DFT results

With ωB97M-V/SMD//B3LYP-D4, we obtain for the second transition-state structure of HCl-mediated Zr-O bond rupture in aqueous Zr(OSiH3)2(OH)-OSiH3 (Zr silicate cluster) (3 further explicit waters, etchant at 1 mol/L, its parts already together, a path on which the metal first binds the new group; at this point: 3 H transfers) a Zr(central)–O(leaving) Wiberg index of 0.53, an intrinsic atomic orbital (IAO) charge on the Zr center of 1.63 e and an IAO partial charge of the leaving oxygen atom of -0.97 e.